DFT results

B6Al2P7As (P3m1) by GGA-PBEsol => D(E) averaged from about 0.4 eV below to about 0.4 eV above E$_F$ 0.221 states/eV per atom